crystal, space group, case, functional, remark, result
Fe4Pd4Ni, "I4/mmm, tetragonal", -, PBEsol, -, cell parameter a 8.028 Å; c 3.610 Å; D_calc 10.10 g/cc; mean nearest-neighbour distance 2.587 Å
Co2AlPb2, "P-3m1, trigonal", -, r²SCAN+rVV10, -, volume 19 Å³ per atom
KSrAs, "P4/nmm, tetragonal", -, PBEsol, -, E_form -0.8 eV atom⁻¹
CuHgScTe3, "Cm, monoclinic", -, PBEsol, -, lowest Γ-point phonon frequency excluding acoustic modes (imaginary reported as negative) 26.15 cm-1
Hf5C4O, Immm, -, HSE06, -, E_form -1.4 eV atom⁻¹
GaAsS4, "I-4, tetragonal", using the InAsS4 cell parameters, HISS+SOC, -, C33 38.73 GPa; C44 19.70 GPa; Poisson's ratio (Voigt–Reuss–Hill average) 0.146; polycrystalline longitudinal elastic wave velocity v_l 3.425 km s⁻¹; v_t (polycrystal) 2.205 km s⁻¹; elastic Debye temperature θ_D 242.3 K
Cd3Be3SSe5, "Cm, monoclinic", -, HSE06, -, D_calc 4.977 g/cc; mean nearest-neighbour distance 2.332 Å; cell parameter a 21.13 Å; unit-cell parameter b 3.891 Å; c 6.422 Å; lattice angle β of the conventional cell 90.00 degrees
NpSi3, P4/mmm, -, LDA, -, C33 267.7 GPa; C44 127.6 GPa; highest spin magnetic moment among all atomic sites 1.799 Bohr magnetons; Poisson's ratio (Voigt–Reuss–Hill average) 0.176; polycrystalline longitudinal elastic wave velocity v_l 5.555 km s⁻¹; v_t (polycrystal) 3.485 km s⁻¹
Lu2SSe2, "Immm, orthorhombic", [001] axis strained uniaxially by -2%, AM05, -, calculated min. direct gap 1.379 eV
TaW2, "Fd-3m, cubic", -, PET-OMat-S (machine-learned potential), -, bulk modulus 244 GPa
BaMn4InO7, F-43m, -, r2SCAN, -, D_calc 5.286 g/cc; mean nearest-neighbour distance 2.087 Å; cell parameter a 9.019 Å; average distance from the Mn site to its 4 nearest neighbors 1.977 Å
In6P4AsSb, "P3m1, trigonal", -, HSE06, doubtful: it includes the strain energy of another functional's geometry, E_form -0.3 eV atom⁻¹
Cs2NiBr5, "P4/mmm, tetragonal", -, PBEsol, doubtful: the gap is so narrow that the bands may be inverted, CBM effective mass 1.08 m0
HfTaSeTe3, "Pm, monoclinic", +2% biaxial (001) strain at constant perpendicular cell length, rVV10, -, DOS near E_F (about ±0.2 eV) 0.521 states/eV per atom; strain energy E_s 7.437 meV/atom; mean in-plane normal stress in the tension-positive convention 1.936 GPa
TaAu2, "Immm, orthorhombic", -, RPA@r²SCAN, doubtful: it includes the strain energy of another functional's geometry, E_form -0.1 eV atom⁻¹
Ga4Al3N7, "R3m, rhombohedral", -, r2SCAN, -, CBM effective mass 0.36 m0